| compound | case | method | remark | result |
|---|---|---|---|---|
| Zn-Ge co-doped wurtzite AlN with 8.33% Zn and 8.33% Ge on the cation sites | stress-free, one quasi-random Al40Zn4Ge4N48 cell, lowest unconstrained path found for polarization reversal in 48 formula units | HSE06 on r²SCAN+rVV10 geometries | not checked against measurements | energy barrier to polarisation reversal, ΔEb 89.7 meV per formula unit |
| polar o-HfO2 with 12.5% of the cations replaced by Ce | (001) film at 0% biaxial strain, one quasi-random Hf28Ce4O64 cell, uniform polarization reversal with the polar and spacer layers swapping roles | HSE06 on r²SCAN+rVV10 geometries | not checked against measurements | energy barrier to polarisation reversal, ΔEb 58.3 meV per formula unit |
| wurtzite AlN with Ga on 16.7% of the cation sites and La on 16.7% of the cation sites | stress-free, one quasi-random Al32Ga8La8N48 cell, uniform polarization reversal through the layered hexagonal structure | PBEsol | not checked against measurements | energy barrier to polarisation reversal, ΔEb 293.9 meV per formula unit; end-point energy difference of the switching path (final minus initial) at fixed dopant arrangement 5.0 meV per formula unit; half the switched polarization along c 120.8 μC cm⁻² |
| HfO2 (polar orthorhombic, No. 29) doped with La and Nb on 6.25% and 6.25% of the cation sites respectively | (001) film at -2% biaxial strain, one quasi-random Hf28La2Nb2O64 cell, uniform polarization reversal with the polar and spacer layers swapping roles | HSE06 on r²SCAN+rVV10 geometries | not checked against measurements | energy barrier to polarisation reversal, ΔEb 55.0 meV per formula unit |
| polar Pca2₁ phase of HfO2 with 6.25 cat.% Sc and compensating vacancies on 1.56% of O sites | (001) film at -1% biaxial strain, one quasi-random Hf30Sc2O63 cell, uniform polarization reversal with the polar and spacer layers swapping roles | r²SCAN+rVV10 | not checked against measurements | energy barrier to polarisation reversal, ΔEb 72.3 meV per formula unit; end-point energy difference of the switching path (final minus initial) at fixed dopant arrangement 14.7 meV per formula unit; half the switched polarization along c 53.2 μC cm⁻² |
| wurtzite ZnO with 8.33% Be on the cation sublattice | (0001) film at -1% biaxial strain, one quasi-random Zn44Be4O48 cell, lowest unconstrained path found for polarization reversal in 48 formula units | LDA | not checked against measurements | energy barrier to polarisation reversal, ΔEb 68.0 meV per formula unit |
| polar o-Hf0.5Zr0.5O2 with 6.25% of the cations replaced by Sn | (111) film at +2% biaxial strain, one quasi-random Hf15Zr15Sn2O64 cell, uniform polarization reversal with the polar and spacer layers swapping roles | PBEsol | not checked against measurements; another path to the same state is lower | energy barrier to polarisation reversal, ΔEb 51.5 meV per formula unit |
| polar orthorhombic (Pca21) ZrO2 with uncompensated vacancies on 3.12% of the O sites | (111) film at -2% biaxial strain, Zr32O62 cell, lowest unconstrained path found for polarization reversal in 32 formula units | HSE06 on r²SCAN+rVV10 geometries | not checked against measurements; the path passes a structure below both polar states; a path that begins at a vacancy wasn't tried | energy barrier to polarisation reversal, ΔEb 26.2 meV per formula unit |
| HfO2 (polar orthorhombic, No. 29) doped with Ba and W on 3.12% and 3.12% of the cation sites respectively | stress-free, one quasi-random Hf30BaWO64 cell, uniform polarization reversal through the tetragonal structure | HSE06 on r²SCAN+rVV10 geometries | not checked against measurements; the tetragonal structure is distorted | energy barrier to polarisation reversal, ΔEb 51.6 meV per formula unit |
| polar Pca2₁ phase of Hf0.5Zr0.5O2 with 6.25 cat.% Er and compensating vacancies on 1.56% of O sites | (001) film at +2% biaxial strain, one quasi-random Hf15Zr15Er2O63 cell, uniform polarization reversal through the tetragonal structure | HSE06 on r²SCAN+rVV10 geometries | not checked against measurements; the path passes a structure below both polar states; the tetragonal structure is no minimum here, so the path may pass by others | energy barrier to polarisation reversal, ΔEb 39.6 meV per formula unit |
| Hf-doped wurtzite AlN with Hf on 6.25% of cation sites and charge-compensating vacancies on 2.08% of cation sites | (0001) film at +1% biaxial strain, one quasi-random Al44Hf3N48 cell, uniform polarization reversal through the layered hexagonal structure | PBEsol | not checked against measurements | energy barrier to polarisation reversal, ΔEb 251.7 meV per formula unit; end-point energy difference of the switching path (final minus initial) at fixed dopant arrangement 1.9 meV per formula unit; half the switched polarization along c 122.0 μC cm⁻² |
| wurtzite GaN with Mg on 25% of the cation sites and Ge on 25% of the cation sites | stress-free, one quasi-random Ga24Mg12Ge12N48 cell, uniform polarization reversal through the layered hexagonal structure | r2SCAN | not checked against measurements | energy barrier to polarisation reversal, ΔEb 386.6 meV per formula unit; end-point energy difference of the switching path (final minus initial) at fixed dopant arrangement 15.9 meV per formula unit; half the switched polarization along c 129.6 μC cm⁻² |
| polar orthorhombic (Pca21) Hf0.5Zr0.5O2 with Sc on 3.12% of the cation sites and F on 1.56% of the anion sites | stress-free, one quasi-random Zr16Hf15ScO63F cell, uniform polarization reversal with the polar and spacer layers swapping roles | r2SCAN | not checked against measurements; another path to the same state is lower | energy barrier to polarisation reversal, ΔEb 75.3 meV per formula unit |
| wurtzite ZnO with Co on 8.33% of the cation sites | stress-free, one quasi-random Zn44Co4O48 cell, lowest unconstrained path found for polarization reversal in 48 formula units | PBEsol | not checked against measurements; a structure has almost no gap, so the k-mesh may be too coarse | energy barrier to polarisation reversal, ΔEb 59.1 meV per formula unit |
| Hf0.5Zr0.5O2 (polar orthorhombic, No. 29) doped with Sc and P on 3.12% and 3.12% of the cation sites respectively | stress-free, one quasi-random Hf15Zr15ScPO64 cell, lowest unconstrained path found for polarization reversal in 32 formula units | HSE06 on r²SCAN+rVV10 geometries | not checked against measurements | energy barrier to polarisation reversal, ΔEb 38.3 meV per formula unit |
| cation–anion codoped Pca2₁ Hf0.5Zr0.5O2 (Al on 6.25% of cation sites, H on 3.12% of anion sites) | stress-free, one quasi-random Hf15Zr15Al2O62H2 cell, uniform polarization reversal with oxygen crossing the cation planes, through Pbcm | LDA | not checked against measurements | energy barrier to polarisation reversal, ΔEb 149.0 meV per formula unit; end-point energy difference of the switching path (final minus initial) at fixed dopant arrangement 32.0 meV per formula unit; half the switched polarization along c 72.2 μC cm⁻² |